DD-PBE0 on HSE06 geometries predicts that Re on Al's site in wurtzite AlN (P63mc) (charge -1, spin 5/2, about C3v symmetry, nucleus: Al with 4 N at 1.85 to 1.90 Å, 3.22 Å from the atom with the most spin, mean of 3 alike) (remark: the isotropic part lacks core polarization) has an a<sub>iso</sub>(²⁷Al) of 5.99 MHz and a ²⁷Al dipolar hyperfine coupling b (A<sub>∥</sub> = a<sub>iso</sub> + 2b) of 0.58 MHz.